TPSS run on ordered Mg₀.₂₅Cd₀.₇₅Te (Pmm2, no. 25), Hg on the Cd site (site 1 of 2), 1 out of 12 (remark: doubtful: it includes the strain energy of another functional's geometry) finished: substitution energy E_sub = 0.6 eV